Computed values

r2SCAN-L gives Ti3ZnN in Cmcm a density of states within about 0.4 eV of the Fermi energy of 0.705 states/eV per atom.
r2SCAN+D3(BJ)-ATM gives a neutral H_i center in Nb2Te in P4/nmm (24-atom cell) a density of states within about 0.4 eV of the Fermi energy of 0.615 states/eV per atom.
r2SCAN+D3(BJ)-ATM gives CuPtF6 in R-3 a density of states within about 0.4 eV of the Fermi energy of 0.345 states/eV per atom, an electron spin polarization in an energy window around EF of -99.91 % and a largest local spin magnetic moment μ_spin of 0.792 Bohr magnetons.
OFR2 gives Pd8PtTe6 in Cm (close pair) a density of states within about 0.4 eV of the Fermi energy of 0.563 states/eV per atom.
optPBE-vdW gives Au substituting for Cu in Ni3CuAl4 in Pmmm (1 in 4) a density of states within about 0.4 eV of the Fermi energy of 0.345 states/eV per atom.
OFR2 gives a Te_Cd center in CdO in Fm-3m (12.5% Te) a density of states within about 0.4 eV of the Fermi energy of 0.098 states/eV per atom.
HISS predicts that Si substituting for Ge (site 2 of 3) in ScGe2 in C2/c (1 in 32) has a density of states within about 0.4 eV of the Fermi energy of 0.300 states/eV per atom.
PBEsol predicts that ordered Cu2GeSe0.5S0.5Te2 in Cm has a density of states within about 0.4 eV of the Fermi energy of 0.297 states/eV per atom and an energy relative to the composition-weighted average of Cu2GeSeTe2 and Cu2GeSTe2 in their Imm2 forms of 1.277 meV per atom.
PBEsol predicts that Fe substituting for Rh in Ru5Rh2Al7 in P2/m (1 in 4) has a density of states within about 0.4 eV of the Fermi energy of 0.647 states/eV per atom, an electron spin polarization in an energy window around EF of -13.29 %, a total magnetization of the cell of 2.439 Bohr magnetons and a largest local spin magnetic moment μ_spin of 2.000 Bohr magnetons.
PBEsol gives AlFe26 in Fm-3m (remark: doubtful) a density of states within about 0.4 eV of the Fermi energy of 1.373 states/eV per atom, an electron spin polarization in an energy window around EF of 0.47 % and a largest local spin magnetic moment μ_spin of 1.308 Bohr magnetons.
r2SCAN+D3(BJ) gives PdInF6 in C2/m (remark: doubtful: a missing or small moment may come from starting with too little spin, or none) a density of states within about 0.4 eV of the Fermi energy of 0.381 states/eV per atom.
HSE12s gives Fe3CoSi4 in R3 a density of states within about 0.4 eV of the Fermi energy of 0.248 states/eV per atom, an electron spin polarization in an energy window around EF of -28.85 % and a largest local spin magnetic moment μ_spin of 2.091 Bohr magnetons.
PBEsol predicts that Nb7Pt in R-3m has a density of states within about 0.4 eV of the Fermi energy of 0.804 states/eV per atom.
r2SCAN+SOC predicts that a Hf_Ca center in CaY3 in P6_3/mmc (1 in 6) has a density of states within about 0.4 eV of the Fermi energy of 1.646 states/eV per atom.
r2SCAN+D3(BJ) gives Zr3TaTe8 in R-3m a density of states within about 0.4 eV of the Fermi energy of 0.401 states/eV per atom.
PBEsol gives ordered Mo0.5W0.5Ni2Si3 in Pm a density of states within about 0.4 eV of the Fermi energy of 0.254 states/eV per atom and an energy relative to the composition-weighted average of MoNi2Si3 and WNi2Si3 in their Pmc21 forms of -0.147 meV per atom.
LDA gives a Cr_Au center in L12-ordered Au3Cu (16.7% Cr) a density of states within about 0.4 eV of the Fermi energy of 0.373 states/eV per atom, an electron spin polarization in an energy window around EF of 7.12 %, a total magnetization of the cell of 4.296 Bohr magnetons and a largest local spin magnetic moment μ_spin of 3.311 Bohr magnetons.
r²SCAN predicts that Sc4Pt2AgZn in R-3m has a density of states within about 0.4 eV of the Fermi energy of 0.597 states/eV per atom.
AM05 predicts that Sr2AgAuBi2 in P-4m2 has a density of states within about 0.4 eV of the Fermi energy of 0.108 states/eV per atom and an energy relative to the composition-weighted average of SrAuBi and SrAgBi in their F-43m forms of 2.184 meV per atom.
r2SCAN+D3(BJ)-ATM gives a neutral Zr-on-Mg antisite in MgZrGa2 in P4/mmm (32-atom cell) a density of states within about 0.4 eV of the Fermi energy of 0.350 states/eV per atom.
r²SCAN predicts that a Hf_Zr center in ZrIr5P in P4/mmm (1 in 4) has a density of states within about 0.4 eV of the Fermi energy of 0.524 states/eV per atom.
r²SCAN gives ZrTa5Ru6 in P2/m a density of states within about 0.4 eV of the Fermi energy of 0.638 states/eV per atom.
r²SCAN gives Pb substituting for Mo (site 4 of 4) in W5Mo7 in P2/m (1 in 14) a density of states within about 0.4 eV of the Fermi energy of 0.519 states/eV per atom.
N12 predicts that ZnW8N9 in Cc (middle pair) (remark: doubtful: the average over energy may be far from the value at the Fermi level itself, and can even change the other way) has a density of states within about 0.4 eV of the Fermi energy of 0.408 states/eV per atom.
LDA predicts that Hf2WAl2Ga in C2/m has a density of states within about 0.4 eV of the Fermi energy of 0.618 states/eV per atom.
PBEsol gives Ni substituting for Zn (site 2 of 3) in Y6Zn5Sn in C2/m (1 in 10) a density of states within about 0.4 eV of the Fermi energy of 0.760 states/eV per atom.
PBEsol predicts that a Sb_Ge center (site 5 of 6) in Ge6C in C2/m (1 in 24) has a density of states within about 0.4 eV of the Fermi energy of 0.110 states/eV per atom.
r2SCAN+SOC gives LaPd7 in Fm-3m a density of states within about 0.4 eV of the Fermi energy of 1.005 states/eV per atom.
LDA predicts that an Al_Si center in YAu2Si2 in I4/mmm (1 in 10) has a density of states within about 0.4 eV of the Fermi energy of 0.266 states/eV per atom.
PBEsol predicts that In substituting for Ga in LaRh2GaGe in I4mm (1 in 5) has a density of states within about 0.4 eV of the Fermi energy of 0.507 states/eV per atom.
HSE06 predicts that a Ge_Ga center in MoMnFeGa in F-43m (1 in 8) has a density of states within about 0.4 eV of the Fermi energy of 0.139 states/eV per atom.
r²SCAN predicts that ZrTiMnRu in F-43m (remark: doubtful) has a density of states within about 0.4 eV of the Fermi energy of 0.796 states/eV per atom, an electron spin polarization in an energy window around EF of -50.50 %, a largest local spin magnetic moment μ_spin of 2.266 Bohr magnetons and an orbital moment m_orb of the most strongly magnetic element of 0.021 Bohr magnetons.